Simulation summary

| crystal | case | functional | remark | result |
|---|---|---|---|---|
| SiO2(101) (α-cristobalite) with 4.9 F nm⁻² | ligand transfer F* + SiHCl(CH3)2 → Cl* + SiHF(CH3)2, which hands Cl to a top Si atom (originally bonded to 3 O and 1 F), A = 1.63 nm² per surface cell | transition-state theory on r²SCAN+rVV10 | this method missed its lab check on barriers | log10 of the reaction rate per free site (s⁻¹) from the gas at 1 Torr and 150 °C -17.9; log10 of the reaction rate per free site (s⁻¹) from the gas at 1 Torr and 250 °C -14.3; log10 of the reaction rate per free site (s⁻¹) from the gas at 1 Torr and 350 °C -11.9; log10 k_ads→TS (s⁻¹) at 150 °C, adsorbed state as reactant -10.8; log10 k_ads→TS (s⁻¹) at 250 °C, adsorbed state as reactant -6.5; log10 k_ads→TS (s⁻¹) at 350 °C, adsorbed state as reactant -3.6 |
| H-Si(111) surface | reaction SnCl4(g) + H* → SnCl3* + HCl(g) (exchange with a surface group; the two bonds swap partners) at a surface Si atom, lateral cell size 1.15 nm² | transition-state theory on r²SCAN+rVV10 | not checked against measurements; other bonds change too | log10 of the reaction rate per free site (s⁻¹) from the gas phase at 1 Torr and 400 °C -8.9; log10 of the reaction rate per free site (s⁻¹) from the gas phase at 1 Torr and 600 °C -6.4; log10 of the reaction rate per free site (s⁻¹) from the gas phase at 1 Torr and 800 °C -4.7; log10 of the reaction rate per free site (s⁻¹) from the gas phase at 1 Torr and 1000 °C -3.6; log10 surface reaction rate constant (s⁻¹, from the adsorbed state, 400 °C) 0.1; log10 surface reaction rate constant (s⁻¹, from the adsorbed state, 600 °C) 3.0 |
| otherwise hydrogen-covered Si0.5Ge0.5(001)-(2×1) surface, epitaxially strained to the Si lattice parameter (−2.0%) | reaction Si2H6(g) → SiH3* + SiH3* (dissociative adsorption) at the two atoms of one dimer (bare Si and bare Si), lateral cell area of 2.36 nm² | transition-state theory on RPBE//r²SCAN+rVV10 | r2SCAN+rVV10 missed its lab check on barriers; a lower path may exist; one random arrangement of the alloy | log10 of the reaction rate per free site in s⁻¹ from the gas at 1 Torr and 400 °C -4.9; log10 of the reaction rate per free site in s⁻¹ from the gas at 1 Torr and 600 °C -3.4; log10 of the reaction rate per free site in s⁻¹ from the gas at 1 Torr and 800 °C -2.4; log10 of the reaction rate per free site in s⁻¹ from the gas at 1 Torr and 1000 °C -1.7 |
| otherwise Cl-covered Ge(001)-2×1 | reaction GeH4(g) → GeH3* + H* (dissociative adsorption) at the two atoms of one dimer (bare Ge and bare Ge), 2.56 nm² cell | transition-state theory on r²SCAN+rVV10 | this method missed its lab check on barriers | log10 of the reaction rate per free site in s⁻¹ from the gas at 1 Torr and 300 °C 0.5; log10 of the reaction rate per free site in s⁻¹ from the gas at 1 Torr and 400 °C 1.0; log10 of the reaction rate per free site in s⁻¹ from the gas at 1 Torr and 500 °C 1.3; log10 k_ads→TS (k in s⁻¹) at 300 °C 4.8; log10 k_ads→TS (k in s⁻¹) at 400 °C 5.9; log10 k_ads→TS (k in s⁻¹) at 500 °C 6.8 |
| (0001) surface of β-Si3N4 terminated by NH2 (6.0 nm⁻²) and NH (6.0 nm⁻²) | etch step (*N)2(*NH)GeF + HF(g) → (*N)2GeF2···*NH2 (HF adding across the Ge-N back bond (to *NH); Ge in place of the reacting Si atom), 1.50 nm² slab model | transition-state theory on HSE06-D3(BJ)//r²SCAN+rVV10 with a CCSD(T) cluster correction | r2SCAN+rVV10 missed its lab check on barriers; a higher saddle may lie on the way | log10 of the reaction rate per free site in s⁻¹ from the gas phase at 1 Torr and 250 °C -4.1; log10 of the reaction rate per free site in s⁻¹ from the gas phase at 1 Torr and 600 °C -1.6; log10 of the elementary-step rate constant in s⁻¹ from the adsorbed state at T = 25 °C -10.1; log10 of the elementary-step rate constant in s⁻¹ from the adsorbed state at T = 250 °C -0.4; log10 of the elementary-step rate constant in s⁻¹ from the adsorbed state at T = 600 °C 4.7 |